| formula | symmetry | method | result |
|---|---|---|---|
| C26H39Cl2N2O4Sc | C2 | r2SCAN+rVV10 shifted to the HSE06 gap | RI (long-wavelength limit) 1.70; optical dielectric constant 2.88; real refractive index (589 nm) 1.73; double refraction at long wavelengths 0.135; birefringence Δn at 589 nm 0.158; Abbe number 29 |
| Li2Tl2PuSe4 | #12 | r2SCAN+rVV10 shifted to the HSE06 gap | RI (long-wavelength limit) 2.94; optical dielectric constant 8.62; real refractive index (589 nm) 3.00; double refraction at long wavelengths 0.287; birefringence Δn at 589 nm 0.419; direct optical absorption onset E_onset at 1 μm⁻¹ 1.27 eV |
| LiPbBiF8 | #82 | r2SCAN shifted to the HSE06 gap | RI (long-wavelength limit) 1.69; optical dielectric constant 2.84; real refractive index (589 nm) 1.72; double refraction at long wavelengths 0.034; birefringence Δn at 589 nm 0.045; Abbe number 25 |
| Rb2LiInBr6 | #225 | r2SCAN+rVV10 shifted to the HSE06 gap | RI (long-wavelength limit) 1.84; optical dielectric constant 3.39; real refractive index (589 nm) 1.89; Abbe number 21; direct optical absorption onset E_onset at 1 μm⁻¹ 3.35 eV; computed E_onset − E_g 0.49 eV |
| La3AlVSe7 | P63 | r2SCAN+rVV10 shifted to the HSE06 gap | RI (long-wavelength limit) 2.59; optical dielectric constant 6.73; real refractive index (589 nm) 2.77; double refraction at long wavelengths 0.003; birefringence Δn at 589 nm 0.010; direct optical absorption onset E_onset at 1 μm⁻¹ 2.88 eV |
| KYVBr6 | #163 | r2SCAN+U+rVV10 shifted to the HSE06 gap | RI (long-wavelength limit) 1.79; optical dielectric constant 3.19; real refractive index (589 nm) 1.82; double refraction at long wavelengths 0.026; birefringence Δn at 589 nm 0.030; Abbe number 31 |
| BaMnS3 | #194 | r2SCAN shifted to the HSE06 gap | RI (long-wavelength limit) 3.09; optical dielectric constant 9.55; real refractive index (589 nm) 3.68; double refraction at long wavelengths 0.314; birefringence Δn at 589 nm 0.885; direct optical absorption onset E_onset at 1 μm⁻¹ 1.23 eV |
| Sr2CaMoO6 | C2/m | r2SCAN shifted to the HSE06 gap | RI (long-wavelength limit) 2.11; optical dielectric constant 4.44; real refractive index (589 nm) 2.19; double refraction at long wavelengths 0.022; birefringence Δn at 589 nm 0.027; Abbe number 18 |